First-principles data

r2SCAN ΔSCF on r2SCAN+rVV10 geometries gives a C atom (bonded to 2 H, C and S) of intact adsorbed EtSH on fluorinated monoclinic HfO<sub>2</sub>(001) with 7.6 × 10¹⁴ bridging F atoms/cm² (coverage 0.95 per nm²) (remark: not checked against measurements; one of several forms of this termination; the surface is metastable, as it has a lower form) a C 1s core-level shift vs. C bonded to 2 H, C and S in gas-phase EtSH of -0.33 eV, an initial-state part of the C 1s shift (relative to C bonded to 2 H, C and S in gaseous EtSH) of 0.86 eV and a final-state (screening) part of the C 1s shift (relative to C bonded to 2 H, C and S in gaseous EtSH) of -1.19 eV.

DFT (PBEsol) predicts that Nb_4/SiO<sub>2</sub>(101) (α-cristobalite, 2.4 OSiMe3 nm⁻², 2.4 OH nm⁻²) (lowest form found, unreacted with the surface) (remark: the same calculation in r2SCAN+rVV10 missed its lab check; may include a change of the surface itself; an atom lies within the surface; rests on an intact structure that is metastable against reacting with the surface; the program warned about an electronic state) has a cohesive energy per atom of the adsorbed cluster, including its bonding to the surface, vs. free atoms (positive = bound) of 4.45 eV.